DFT results

crystal, space group, case, method, remark, result
monoclinic LaAs₂ (lanthanum diarsenide), "P2₁/c, monoclinic", "(001) face, 10.2 Å film", HISS+SOC, -, valence band maximum below the vacuum level 3.93 eV
hexagonal MgV₄AlC₂, "P6̄m2, hexagonal", -, HSE06, doubtful: it includes the strain energy of another functional's geometry, formation enthalpy -0.48 eV/atom
pseudowollastonite-type strontium metasilicate, -, "B atom occupying a Si lattice site (site 1 of 2), 1 in 6", PBEsol, -, total spin magnetic moment of the cell 1 μ_B; max. atomic spin moment m_s 0.332 μ_B
ZnN2F2, C2/m, "Ga substituting for Zn, 1 in 7", SCAN+rVV10, doubtful: it includes the strain energy of another functional's geometry, substitutional energy 1.79 eV
rhombohedral Na₂ScO₆I, "R3̄, rhombohedral", -, HSE06, -, formation enthalpy -1.69 eV/atom
MnFe2PdNi2, P4/mmm, "(110) surface, 7.4 Å film", HSE06, doubtful: it includes the strain energy of another functional's geometry, surface formation energy 1.71 J/m²
hexagonal Y₃NiSn₅, "P6̄2m, hexagonal", "(101̄0) face, 6.6 Å film", PBEsol, -, surface formation energy 0.68 J/m²
triclinic HgTeCl, "P1̄, triclinic", "2D sheet, 4 layers", r2SCAN+D3(BJ), -, E_vac − E_CBM 4.50 eV